Simulation summary

crystal, space group, theory, result
orthorhombic Ag2 S1 Sn1 Te2, Cmc2₁, r2SCAN+rVV10, heat of formation -0.16 eV per atom
Sc6AsS3, P21/m, "a learned potential, on slabs that it relaxed and DFT didn't", "area-weighted surface energy of the Wulff shape (MLIP-relaxed slabs, no DFT relaxation) 1.20 J m-2; Wulff area fraction of the main facet family from slabs relaxed with a machine-learning potential but not with DFT 14 %; flatness of the Wulff construction from slabs optimized with a machine-learned interatomic potential and not with DFT 1.02; elongation of the equilibrium crystal shape from slabs relaxed with a machine-learned potential rather than DFT 1.02; sphericity of the equilibrium crystal shape from slabs relaxed with a machine-learning potential rather than DFT 0.94"